First-principles data

formula	space group	system	functional	remark	result
Co5 W1	No. 65	under biaxial strain of -1.2% in the (001) plane	r²SCAN	-	DOS near E_F (about ±0.2 eV) 0.836 states/eV per atom; spin polarisation of the electronic states near the Fermi level -55.38 %; maximum local spin moment 1.494 Bohr magnetons
As1 Ba2 Cu2 F2 Sb1	No. 99	under biaxial strain of +2.4% in the (001) plane	r²SCAN	-	DOS near E_F (about ±0.2 eV) 0.344 states/eV per atom; mean in-plane normal stress in the tension-positive convention 1.726 GPa
Hf2Ni4ZnGa	P-3m1	+1.6% uniaxial strain along [1-100], other dimensions held	GGA-PBEsol	-	DOS near E_F (about ±0.2 eV) 0.645 states/eV per atom; elastic strain energy 2.551 meV atom⁻¹; σ (uniaxial, tension positive) 3.984 GPa
Ge4 Ni2 Pd1	No. 166	-	r²SCAN	-	DOS near E_F (about ±0.2 eV) 0.316 states/eV per atom
C1 Pb1 Y3	No. 221	under biaxial strain of +1.6% in the (110) plane	GGA-PBEsol	-	DOS near E_F (about ±0.2 eV) 0.465 states/eV per atom; elastic strain energy 6.504 meV atom⁻¹; mean in-plane normal stress in the tension-positive convention 2.818 GPa
Cu7 Fe1	No. 225	-	WC	not the ground state	DOS near E_F (about ±0.2 eV) 0.877 states/eV per atom; spin polarisation of the electronic states near the Fermi level -70.33 %; maximum local spin moment 2.363 Bohr magnetons
Co4 Pd1 Sc5	No. 123	-	optB86b-vdW	-	DOS near E_F (about ±0.2 eV) 0.549 states/eV per atom
Ag1 Ni3 Sn3	No. 8	-	HSE12s	-	DOS near E_F (about ±0.2 eV) 0.352 states/eV per atom
NbW4V5	P4/mmm	on the lattice of NbW4Mo5	LDA	-	DOS near E_F (about ±0.2 eV) 1.065 states/eV per atom
Pb4 Pd1	No. 68	-	r²SCAN	doubtful	DOS near E_F (about ±0.2 eV) 0.383 states/eV per atom
Co1 Ir1 Mn6	No. 123	-	r²SCAN	-	DOS near E_F (about ±0.2 eV) 1.288 states/eV per atom
ZrRuCoMg	F-43m	on the lattice of ZrRuCoAl	HISS	doubtful: the cells may be in different spin or electronic states, so their differences needn't come from the stated change	DOS near E_F (about ±0.2 eV) 0.690 states/eV per atom